DFT results

| formula | system | theory | remark | result |
|---|---|---|---|---|
| amorphous In-Ga oxide (In:Ga = 1:5) | Ga atom (neighbours O at 1.80, 1.81, 2.03 and 2.03 Å; nearest metal Ga at 2.76 Å; 2.16 Å from the defect) at an O vacancy (charge +2; the missing O was bonded to 3 Ga; nearest metals Ga at 2.2 Å, Ga at 2.3 Å, Ga at 2.3 Å, Ga at 3.4 Å and In at 3.4 Å) | LAK on r²SCAN geometries | such values missed their lab check; a learned potential made the glass | ⁷¹Ga C_Q -45.1 MHz; ηQ 0.55 |
| amorphous In-Ga-Zn oxide (In:Ga:Zn = 3:2:1) | Ga atom (bonded to 4 O; 3.34 Å from the defect) at interstitial H (charge -1; as H on metal; nearest metals In at 1.8 Å, In at 1.9 Å, In at 2.7 Å, In at 3.0 Å and Zn at 3.2 Å) | LAK on r²SCAN geometries | such values missed their lab check; a learned potential made the glass; usually not the lowest form at this charge | ⁷¹Ga C_Q 18.3 MHz |
| a-In–Ga–Zn–O with cation ratio In:Ga:Zn = 4:2:3 | Ga atom (with a share of the trapped electrons; neighbours O at 1.84, 1.91 and 2.11 Å; nearest metal Zn at 2.46 Å; 1.49 Å from the defect) at an O vacancy with one H 2.2 Å away (charge -1; as H on metal; the missing O was bonded to 1 In, 1 Ga and 2 Zn; the metals nearest to the vacant site are Zn at 1.4 Å, Ga at 1.5 Å, Zn at 2.0 Å, In at 2.4 Å and Zn at 3.4 Å) | r²SCAN | such values missed their lab check; a learned potential made the glass; it may ionize in a larger cell; metals trap two of the electrons, and in HSE06 such forms are almost never as stable as charge +1 | ⁷¹Ga C_Q 33.1 MHz; ηQ 0.85 |
| amorphous Ga-Zn-O with Ga:Zn = 1:1 | Ga atom (bonded to 4 O; 3.38 Å from the defect) at an O vacancy holding one H (charge +1; as H on metal; the missing O was bonded to 2 Ga and 1 Zn; nearest metals Ga at 1.5 Å, Ga at 2.1 Å, Zn at 2.3 Å, Ga at 3.3 Å and Ga at 3.4 Å) | HSE06 on r²SCAN geometries | such values missed their lab check; a learned potential made the glass; the sign means little, as η is near 1 | ⁷¹Ga C_Q 12.4 MHz |
| a-In–Ga–Zn–O with cation ratio In:Ga:Zn = 2:3:1 | Ga atom (bonded to 5 O; 3.91 Å from the defect) at an O vacancy holding two H (charge +2; as one H on metal and a hydroxyl; the missing O was bonded to 1 In, 2 Ga and 1 Zn; nearest metals Ga at 1.8 Å, Ga at 2.3 Å, In at 2.4 Å, Zn at 2.8 Å and Ga at 3.4 Å) | LAK on r²SCAN geometries | such values missed their lab check; a learned potential made the glass | ⁷¹Ga C_Q -12.8 MHz |
| a-In–Ga–Zn–O with cation ratio In:Ga:Zn = 1:4:1 | Ga atom (bonded to 5 O; 3.86 Å from the defect) at an O vacancy holding one H (charge -1; as H on metal; the missing O was bonded to 1 In, 2 Ga and 1 Zn; nearest metals Zn at 2.1 Å, In at 2.2 Å, Ga at 2.2 Å, Ga at 2.8 Å and Zn at 3.1 Å) | LAK on r²SCAN geometries | such values missed their lab check; a learned potential made the glass; it may ionize in a larger cell; metals trap two of the electrons, and in HSE06 such forms are almost never as stable as charge +1 | ⁷¹Ga C_Q -21.5 MHz |
| a-InGaZnO₄ at a low density of 5.53 g/cm³ | Ga atom (with a share of the trapped electrons; neighbours O at 1.87, 1.87 and 2.04 Å; nearest metal Zn at 2.40 Å; 1.45 Å from the defect) at an O vacancy with one H 2.7 Å away (charge -1; as H on metal; the missing O was bonded to 1 Ga and 2 Zn; the metals nearest to the vacant site are Ga at 1.4 Å, Zn at 1.8 Å, Ga at 2.9 Å, Zn at 3.4 Å and Ga at 3.7 Å) | r²SCAN | such values missed their lab check; a learned potential made the glass; metals trap two of the electrons, and in HSE06 such forms are almost never as stable as charge +1 | ⁷¹Ga C_Q -29.7 MHz; ηQ 0.80 |
| amorphous In-Ga-O with In:Ga = 1:2 | Ga atom (bonded to 5 O; to 4 O without the defect; 3.61 Å from the defect) at interstitial H (charge -1; as H on metal; nearest metals In at 1.8 Å, In at 2.0 Å, Ga at 2.7 Å, Ga at 2.9 Å and Ga at 3.0 Å) | HSE06 on r²SCAN geometries | such values missed their lab check; a learned potential made the glass; usually not the lowest form at this charge | ⁷¹Ga C_Q -10.0 MHz |
| am-Ga₂O₃ | Ga atom (bonded to 6 O; 2.61 Å from the defect) at interstitial H (charge -1; as a hydroxyl; nearest metals Ga at 2.5 Å, Ga at 2.6 Å, Ga at 2.9 Å, Ga at 3.2 Å and Ga at 3.2 Å) | LAK on r²SCAN geometries | such values missed their lab check; a learned potential made the glass; it may ionize in a larger cell; metals trap two of the electrons | ⁷¹Ga C_Q -10.4 MHz |
| amorphous In-Ga-O with In:Ga = 1:1 | Ga atom (neighbours O at 1.86, 1.89, 1.97 and 2.16 Å; H at 1.65 Å; nearest metal In at 2.90 Å; 1.65 Å from the defect) at an O vacancy holding two H (charge 0; as two H on metals; the missing O was bonded to 2 In and 2 Ga; nearest metals Ga at 2.2 Å, Ga at 2.2 Å, In at 2.3 Å, In at 2.8 Å and In at 3.4 Å) | r²SCAN | such values missed their lab check; a learned potential made the glass | ⁷¹Ga C_Q -23.1 MHz; ηQ 0.72 |
| amorphous Ga-Zn oxide (Ga:Zn = 2:1) | Ga atom (bonded to 4 O at 1.82 to 1.89 Å), defect-free, quenched sample 8 | HSE06 on r²SCAN geometries | such values missed their lab check; a learned potential made the glass | ⁷¹Ga C_Q 18.4 MHz |
| amorphous Ga-Zn-O with Ga:Zn = 5:1 | Ga atom (bonded to 4 O at 1.81 to 1.88 Å) (the 2nd highest in coupling of 3 such), pristine structure from quench run 5 | r²SCAN | such values missed their lab check; a learned potential made the glass | ⁷¹Ga C_Q 16.9 MHz; ηQ 0.50 |
| amorphous In-Ga-Zn oxide (In:Ga:Zn = 1:2:1) | Ga atom (bonded to 4 O and 1 H; to 4 O without the defect; 1.77 Å from the defect) at interstitial H (charge -1; as H on metal; nearest metals Ga at 1.6 Å, Ga at 1.8 Å, Ga at 2.8 Å, In at 3.0 Å and Ga at 3.2 Å) | HSE06 on r²SCAN geometries | such values missed their lab check; a learned potential made the glass; usually not the lowest form at this charge | ⁷¹Ga C_Q -18.9 MHz |
| a-In–Ga–Zn–O with cation ratio In:Ga:Zn = 10:1:1 | Ga atom (bonded to 4 O; to 5 O without the defect; 3.91 Å from the defect) at an O vacancy (charge +2; the missing O was bonded to 3 In and 1 Ga; nearest metals Ga at 2.2 Å, In at 2.3 Å, In at 2.8 Å and Ga at 3.9 Å) | r²SCAN | such values missed their lab check; a learned potential made the glass; includes a lasting rearrangement of the glass | ⁷¹Ga C_Q -20.6 MHz; ηQ 0.57 |